First-principles data

| crystal | system | method | remark | result |
|---|---|---|---|---|
| aqueous cleavage of the Sn-O bond of Sn(OH)3-OSi(OH)3 (a cluster model of a silicate of Sn) by water | 3 further explicit waters, in pure water, hydrolysis | ωB97M-V/C-PCM//B3LYP-D4 | this method missed its lab check; no saddle was found, so a constrained structure stands in for it; includes the metal's uptake of water; the metal may hold too few waters; forms with a further bridge, which can be much lower, were left out | activation free energy ΔG‡ for breaking the Sn-O bond at 25 °C (referenced to infinitely separated reactants) 0.7 kJ mol⁻¹ |
| Si-Cl bond cleavage in SiH(SiH3)2-Cl (cluster model of halogen-etched Si) by aqueous OH⁻ | 3 further explicit waters, etchant at 1 mol/L, direct path with no adduct | ωB97M-V/SMD//B3LYP-D4 | this method missed its lab check; no saddle was found, so a constrained structure stands in for it; in ωB97M-V/SMD it lies below a neighboring minimum, so is no barrier from that side | free-energy barrier from the separated reactants for Si–O bond formation and Si–Cl bond cleavage with hydrogen transfer at 25 °C 35.4 kJ mol⁻¹ |